Simulation summary

formula & space group & method & result \\
\hline
Ca3Au4In2Ga2 intermetallic & P-3m1, No. 164 & r2SCAN meta-GGA & gallium 4s occupation number per atom 1.5; occupied Ga 4s band center relative to the Fermi level -6.19 eV; gallium 4p occupation number per atom 2.8; occupied Ga 4p band center relative to the Fermi level -2.29 eV \\
La3RhIn3Pb2 & P-62m & r2SCAN meta-GGA & lanthanum 5d occupation number per atom 2.1; occupied La 5d band center relative to the Fermi level -2.11 eV; lanthanum 4f occupation number per atom 0.1; occupied La 4f band center relative to the Fermi level -1.63 eV; rhodium 4d occupation number per atom 8.3; occupied Rh 4d band center relative to the Fermi level -2.35 eV \\
C7H10CuO10 & P-1 & r²SCAN+rVV10 & copper 3d occupation number per atom 9.2; occupied Cu 3d band center relative to the valence band maximum -1.93 eV; hydrogen 1s occupation number per atom 0.4; occupied H 1s band center relative to the valence band maximum -7.29 eV; carbon 2p occupation number per atom 2.1; occupied C 2p band center relative to the valence band maximum -5.56 eV \\
Zr2Ti2Co intermetallic & C2/m, No. 12 & r2SCAN meta-GGA & zirconium 4d occupation number per atom 3.2; occupied Zr 4d band center relative to the Fermi level -1.65 eV; titanium 3d occupation number per atom 2.9; occupied Ti 3d band center relative to the Fermi level -1.33 eV; cobalt 3d occupation number per atom 7.9; occupied Co 3d band center relative to the Fermi level -2.17 eV \\